First-principles data

Compound  Symmetry  Case  Functional  Calculated bandgap [eV]
Y$_2$Pt$_2$Sn  P4/mbm  (100) facet, thickness t = 11.4 Å  r2SCAN+SOC  0.0